Simulation summary

Q: What does LDA on r2SCAN+rVV10 geometries give for a self-supporting (100)-cut sheet of tetragonal anatase (I41/amd) TiO2 made up of 8 layers of cations (bare) (remark: not checked against measurements; these methods wrongly put other TiO2 phases below rutile)?
A: The energy relative to the bulk rutile (P42/mnm) phase is 218.6 meV per cation and the energy of the crystal that it was cut from relative to the bulk rutile (P42/mnm) phase is -35.8 meV per cation.